Simulation summary

Task: estimate the HSE06 result for the neutral La self-interstitial in CuLa₂CsSe₄ [Cmcm, orthorhombic] (32-atom host supercell) (remark: doubtful: the moment doesn't fit the electron count, so bands are partly filled on this k-mesh).
Answer: theoretical largest energy gap near the Fermi level 1.153 eV, theoretical HOMO-LUMO energy gap ΔEHL 0.000 eV, total spin magnetic moment of the cell 2 Bohr magnetons and maximum site-projected spin moment 0.466 Bohr magnetons